Calculated properties

With HSE06, we obtain for a Sc-for-Al substitution in ordered In0.25Al0.75P in No. 215 (atomically ordered alloy) a r_min(Sc–P), charge state q = 0 of 2.52 Å and a distance of the Sc atom from the lattice site, charge 0 of 0.01 Å.